Calculated properties

Within optB86b-vdW, CsYTe₃O₈ (space group R3̄) is found to have a formation energy per atom of -1.83 eV per atom.
Within optB88-vdW, CdSc₂S₄ thiospinel is found to have a formation energy per atom of -1.71 eV per atom.
Within LDA, ZrSi₂ (space group Cmcm) is found to have a formation energy per atom of -0.76 eV per atom. Experimentally, it has a formation enthalpy of -159 kJ/mol (C49, 298 K).
NdAlGe (space group I4₁md) was studied in optB86b-vdW, where its formation energy per atom equals -0.72 eV per atom.